Computed values

| Formula | Space group | Method | Result |
|---|---|---|---|
| Cu2InBTe4 | I-4 | PET-MAD-S 1.6 (machine-learned potential) | elastic stiffness coefficient c44 37.91 GPa; Γ-point frequency of the computational cell's topmost phonon branch 466.5 1/cm; Poisson's ratio νH in the Hill approximation 0.287; isotropic aggregate VP 3.925 km/s; speed of sound (shear waves, polycrystal) 2.147 km/s; ΘD (elastic) 241.1 K |
| trigonal Hg3S2Te | P3m1 | DFT-PBEsol | elastic stiffness coefficient c44 11.24 GPa; Poisson's ratio νH in the Hill approximation 0.378; isotropic aggregate VP 2.984 km/s; speed of sound (shear waves, polycrystal) 1.320 km/s; ΘD (elastic) 145.7 K |
| AuCuAl2Se4 | I-4 | SevenNet-l3i5 (machine-learned potential) | elastic stiffness coefficient c44 22.37 GPa; Poisson's ratio νH in the Hill approximation 0.368; isotropic aggregate VP 3.923 km/s; speed of sound (shear waves, polycrystal) 1.792 km/s; ΘD (elastic) 209.8 K |
| Zn3STe2 | P-3m1 | PET-OMAD-S (machine-learned potential) | elastic stiffness coefficient c44 35.72 GPa; Poisson's ratio νH in the Hill approximation 0.319; isotropic aggregate VP 4.077 km/s; speed of sound (shear waves, polycrystal) 2.101 km/s; ΘD (elastic) 256.9 K |
| cubic MgGdCu2 | Fm-3m | DFT-HSE06 | elastic stiffness coefficient c44 22.34 GPa; maximum atom-resolved spin moment 7.277 μ_B; Poisson's ratio νH in the Hill approximation 0.335; isotropic aggregate VP 3.799 km/s; speed of sound (shear waves, polycrystal) 1.891 km/s; ΘD (elastic) 236.1 K |
| NbMoCN | P-6m2 | PET-OMat-S (machine-learned potential) | elastic stiffness coefficient c44 193.8 GPa; Poisson's ratio νH in the Hill approximation 0.262; isotropic aggregate VP 8.088 km/s; speed of sound (shear waves, polycrystal) 4.593 km/s; ΘD (elastic) 685.4 K |
| rhombohedral TlYTe2 | R3m | DFT (LDA) | elastic stiffness coefficient c44 24.29 GPa; Poisson's ratio νH in the Hill approximation 0.280; isotropic aggregate VP 3.085 km/s; speed of sound (shear waves, polycrystal) 1.706 km/s; ΘD (elastic) 177.6 K |
| tetragonal Ba4ZnAl | P4/mmm | DFT-PBEsol | elastic stiffness coefficient c44 9.95 GPa; ħω_p (directional average) 2.864 eV; free-carrier plasma energy in the ab plane 3.297 eV; Drude ħω_p (c-axis component) 1.693 eV; directionally averaged resistivity–mean free path product 25.84 10⁻¹⁶ Ω m²; bulk resistivity × MFP, basal plane 20.28 10⁻¹⁶ Ω m² |
| trigonal WMo3N4 | P3m1 | PET-OMat-S (machine-learned potential) | elastic stiffness coefficient c44 42.00 GPa; Poisson's ratio νH in the Hill approximation 0.398; isotropic aggregate VP 6.113 km/s; speed of sound (shear waves, polycrystal) 2.518 km/s; ΘD (elastic) 372.4 K |
| Mg3ZnS3Te | R3m | PET-MAD-S 1.6 (machine-learned potential) | elastic stiffness coefficient c44 19.28 GPa; Poisson's ratio νH in the Hill approximation 0.320; isotropic aggregate VP 5.223 km/s; speed of sound (shear waves, polycrystal) 2.689 km/s; ΘD (elastic) 309.7 K |
| BaSrSn | P4/nmm | PET-OMat-S (machine-learned potential) | elastic stiffness coefficient c44 9.83 GPa; Poisson's ratio νH in the Hill approximation 0.251; isotropic aggregate VP 2.885 km/s; speed of sound (shear waves, polycrystal) 1.663 km/s; ΘD (elastic) 156.6 K |
| cubic Rb2AuCl | Fm-3m | DFT-PBEsol | elastic stiffness coefficient c44 7.02 GPa; Poisson's ratio νH in the Hill approximation 0.272; isotropic aggregate VP 2.343 km/s; speed of sound (shear waves, polycrystal) 1.311 km/s; ΘD (elastic) 137.3 K |